formula & space group & theory & remark & result & experimental value \\
\hline
orthorhombic Ra-Mn-Bi compound RaMn2Bi2 & Pnma & r²SCAN & - & ΔE_f -0.46 eV/atom & - \\
hexagonal cobalt(II) oxide & P63/mmc & r2SCAN+U & - & density ρ 6.39 g/cm³; formation energy ΔE_cp relative to the most competing phases 81 meV atom⁻¹ & CoO (NaCl structure, Fm-3m): density = 6.438 g/cm³ \\
monoclinic LiMnO(PO4) & C2/c & r²SCAN & - & max. atomic moment 2.35 Bohr magnetons; saturation magnetisation μ_0M_s 0.00 T; lowest energy among non-FM spin configurations, referenced to FM -27 meV per magnetic atom & - \\
tetragonal Ba3Hf2Ta2O12 (barium hafnium tantalum oxide) & P-4m2 & r²SCAN & - & calculated band gap 3.43 eV & - \\
SrPbLu2O6 & R3 & r²SCAN & - & calculated band gap 2.53 eV & - \\
triclinic BaCu2Cd(CN)6 & P1 & r²SCAN & - & cell volume per atom 20.1 Å3/atom & - \\
TiV2Cl6 & C2/m & r2SCAN+rVV10 & - & calculated E_g^dir 0.75 eV & - \\
monoclinic ZnCo(OH)4 & Cm & r2SCAN+rVV10 & - & calculated band gap 1.75 eV & - \\
orthorhombic sodium metasilicate & Cmc21 & r²SCAN & - & magnetic moment 0.00 μB/atom & - \\
monoclinic RbBiSi2O6 & C2 & r²SCAN & - & density ρ 4.34 g/cm³; formation energy ΔE_cp relative to the most competing phases 130 meV atom⁻¹; energy of cohesion 5.30 eV/atom & - \\
rhombohedral Ni3TlPbS2 (nickel thallium lead sulfide) & R-3m & r2SCAN+rVV10 & the magnetic order is undecided & max. atomic moment 0.18 Bohr magnetons; saturation magnetisation μ_0M_s 0.06 T; magnitude of the spin polarization at the Fermi level 8 %; lowest energy among non-FM spin configurations, referenced to FM 2 meV per magnetic atom & - \\
orthorhombic Li3Ni2TaO6 (lithium nickel tantalum oxide) & Fddd & r2SCAN+U & - & calculated E_g^dir 4.14 eV & - \\